4H-silicon carbide in P63mc, no. 186, Sc-for-Si substitution (ScSi), on the 2a site with 4 C neighbours at a mean 1.88 Å; DD-RSH-CAM (remark: a lower state may be missing; a further charge may be stable; this method missed its lab check); highest stable charge state 1 e; lowest stable charge state q -1 e
monoclinic HfO2 in P21/c, Ru on Hf's site, net spin 0 μB at charge -2 and 1 μB at charge -3; HISS (remark: a lower electronic state was found; one charge is never the lowest (negative U); one vibration describes it poorly; such values missed their lab check); Huang–Rhys factor for lattice relaxation after the charge-state change -3 → -2, evaluated in charge state -2 93; ħΩ (charge -2, -2/-3 configuration coordinate) 28 meV; ħΩ (charge -3, -2/-3 configuration coordinate) 21 meV
amorphous Ga-Zn oxide (Ga:Zn = 1:2), metal with a share of the trapped electrons at interstitial H (charge -1; with two electrons trapped on metals); HSE06 ΔSCF on r2SCAN geometries (remark: not checked against measurements; a learned potential made the glass; some sites may ionize in a larger cell; some sites include a lasting rearrangement of the glass; most sites are probably less stable than at charge +1); Ga 2p binding energy shift scatter (1σ, 5 sites where the selected atom is Ga) 0.28 eV; Zn 2p binding energy shift scatter (1σ, 9 sites where the selected atom is Zn) 0.30 eV
F⁻-induced rupture of the Si–Si bond in the model silicon cluster Si(SiH3)2(OH)-SiH3 in water with NH4⁺ present, 3 further explicit waters, etchant at 1 mol/L, its parts already together, associative path; PBE0-D3(BJ)/SMD//B3LYP-D4 (remark: this method missed its lab check; in ωB97M-V/SMD it lies below a neighboring minimum, so is no barrier from that side); Gibbs free energy of TS2 (Si–Si bond cleavage) relative to the separated reactants at 25 °C 68.8 kJ/mol; ΔG(separated reactants → H-transfer TS3) at 25 °C 64.2 kJ/mol
rutile TiO2 with 2 Al_Ti and 1 V_O per 24-f.u. cell, lowest arrangement found, stress-free, space group Amm2, the ideal rutile cell's axes a ≤ b; PBEsol on r2SCAN+rVV10 geometries (remark: not checked against measurements); average BEC of Al along a 4.08 e; average Z*_bb(Al) 4.08 e; avg. Al Born effective charge (BEC, cc component) 3.47 e; average BEC of Ti along a 5.72 e; average Z*_bb(Ti) 5.72 e; avg. Ti Born effective charge (BEC, cc component) 7.26 e
zinc-blende ZnS(110), with one H2S for each top Zn, a third of them split into SH and H, Hf atom (in C6H18HfN3; bonded to 3 N, and to 2 S of the surface) of the adsorbed product of the step S-H* + Hf(NMe2)4 → S-Hf(NMe2)3* + HNMe2, coverage 0.82 per nm²; HSE06 ΔSCF on r2SCAN+rVV10 geometries (remark: its lab check passed, but had no case like this; the surface is metastable, as it has a lower form; its calibration, in a metal, may not carry over; the product may have lower forms; less sure for a transition metal in a compound); Hf 4f7/2 core-level binding energy (CLBE, from the surface's pre-adsorption vacuum level, aligned to one measured peak) 20.02 eV
F segregant at the Σ3 (112)[1-10] STGB in bcc W, most stable site, one solute atom per 0.74 nm²; DFT (r2SCAN); smallest F-W spacing around the F solute 2.13 Å; Bader charge of the F solute -0.79 e; Voronoi volume V_V of solute F 15.4 Å³
N in place of one Ni atom 2.0 Å below the ferromagnetic Ni(111) surface, N relaxes off the site; r2SCAN+rVV10 on rescaled rev-vdW-DF2 geometries (remark: the same calculation in rev-vdW-DF2 missed its lab check on pure metals); N_Ni defect formation energy with chemical potentials from gas-phase NH3 minus 3/2 H2 for N and the ferromagnetic elemental solid for Ni 2.48 eV; segregation energy relative to the equivalent site 4.0 Å below the surface (negative if this site is favored) -0.55 eV